Computed values

Compound, Symmetry, Theory, Energy with respect to the hexagonal close-packed structure [meV/atom]
krypton, "R-3m, no. 166", MACE-MPA-0+D3(BJ) (machine-learned potential), -0.32